compound & system & functional & remark & result \\
\hline
an adlayer of atomic Cl on Si/Ti-terminated C54-TiSi2(131) (axes a < b < c) & 1.11 nm² cell & rev-vdW-DF2 & the surface itself rearranges & Φ at 6.3 adsorbates per nm² 5.58 eV; adsorbate Bader charge, averaged over the adlayer, at 6.3 adsorbates/nm² -0.62 e; Φ at 7.2 adsorbates per nm² 5.67 eV; adsorbate Bader charge, averaged over the adlayer, at 7.2 adsorbates/nm² -0.62 e; Φ at 10.9 adsorbates per nm² 5.76 eV; adsorbate Bader charge, averaged over the adlayer, at 10.9 adsorbates/nm² -0.61 e \\
second intermediate in the aqueous cleavage of the Si-N bond of Si(OH)3-NH2 (a cluster model of silicon nitride) by water (helped by NH4⁺) & 3 further explicit waters, etchant at 1 mol/L, associative path; at this point: adduct & ωB97M-V/SMD//B3LYP-D4 & - & Wiberg bond order between the central Si and the leaving N 0.41; IAO charge on the central Si atom 1.86 e; IAO charge q(N) of the leaving atom -0.76 e \\